Computed values

| crystal | symmetry | case | theory | result |
|---|---|---|---|---|
| TiNbWAl | P4mm, no. 99 | 2.5 GPa | HSE06 | lowest Γ-point phonon frequency excluding acoustic modes (imaginary reported as negative) 149.3 cm-1 |
| MoRuNi2 | I4/mmm, no. 139 | - | r²SCAN | E_f 0.0 eV per atom |
| Cd7Se4Te3 | R3m, no. 160 | - | PBEsol | mean atomic volume 24 Å³/atom |
| ZrIrRhNi | Pmmm, no. 47 | - | PBEsol | lowest Γ-point phonon frequency excluding acoustic modes (imaginary reported as negative) 142.2 cm-1; electron-phonon interaction constant lambda 0.326; electron mean free path λ (300 K) 6.675 nm |